crystal & functional & transition-state entropy at 298 K and 1 bar (relative to the separated reactants, quartet path, step 1 of 2) [J/(mol K)] & zero-point contribution to the transition-state enthalpy (relative to the separated reactants, quartet path, step 1 of 2) [kJ/mol] \\
\hline
the gas-phase ligand exchange CoCp2 + Al(CH3)3 → Co(CH3)Cp + Al(CH3)2Cp & ωB97X-D3(BJ) & -167.8 & 8.6 \\